Simulation summary

r²SCAN+rVV10 gives a Ga dangling bond (backed by three N) near the interface of Si3N4 on the polar faces of GaN (0.6 Å into the GaN from interface 1, the Ga face, (0001), of GaN against Si3N4, total charge 0, reaction: Ga• + H2 → Ga-H + H) (remark: one path at one site in one model; the released atom ends up bonded, not free; an end point may not be fully relaxed; not checked against measurements) a final-state energy relative to the isolated neutral dangling bond and gas-phase H₂ of 0.97 eV and a reaction energy for infinitely separated reactants and products of 1.09 eV.
HISS predicts that a near-interface N dangling bond with mixed back bonds (two Ga, one Al) for Si₃N₄ on polar-oriented Al₀.₂₅Ga₀.₇₅N (1.0 Å into the Al0.25Ga0.75N from interface 2, the N face, (000-1), of Al0.25Ga0.75N against Si3N4, total charge 0, reaction: N• + H2 → N-H + H) (remark: one path at one site in one model; the dangling bond's spin starts on another atom; the bonds that change differ from those named; the released atom ends up bonded, not free; an end point may not be fully relaxed; the path dips below its end; not checked against measurements) has a final-state energy relative to the isolated neutral dangling bond and gas-phase H₂ of 0.13 eV.
r2SCAN gives a germanium dangling bond back-bonded to three germanium atoms near the interface of GeO₂ with Ge(001) (0.9 Å into the Ge from interface 1, total charge 0, reaction: Ge• + H2 → Ge-H + H) (remark: one path at one site in one model; the end is hardly a minimum; not checked against measurements) a final-state energy relative to the isolated neutral dangling bond and gas-phase H₂ of 1.55 eV.
LC-ωPBE predicts that a dangling bond of Si3≡C• type near the Al₂O₃/4H-SiC(0001) interface (0.9 Å into the 4H-SiC from interface 2, the C face, (000-1), of 4H-SiC against Al2O3, total charge 0, reaction: C• + H2 → C-H + H) (remark: one path at one site in one model; the released atom ends up bonded, not free; the products have a lower arrangement; the same calculation in HSE06 missed its lab check) has a final-state energy relative to the isolated neutral dangling bond and gas-phase H₂ of 0.63 eV.